Simulation summary

With DFT (LDA), we obtain for an iridium-on-tin substitution (6-fold site) in Sn3O4 (space group P2_1/c, monoclinic) (1 in 12) a net spin magnetisation per cell of 1 μ_B and a maximum local spin moment of 0.590 μ_B.

Calculations on a neutral Te vacancy in IrBiTe (space group P213) (48-atom cell, from the pure elements) with DFT (LDA) (remark: doubtful: it includes the strain energy of another functional's geometry) yield an E_form of 4.2 eV.

Calculations on a copper-on-silicon substitution in epsilon-FeSi (1 in 16) with DFT-r2SCAN (remark: doubtful: the cells may be in different spin or electronic states, so their differences needn't come from the stated change) yield a substitution energy of 1.3 eV.

Calculations on a lanthanum-on-barium substitution in Ba2SrAu (space group P4/mmm, tetragonal) (1 in 16) with AM05 yield a DOS near EF (about ±0.4 eV) of 1.070 states/eV per atom.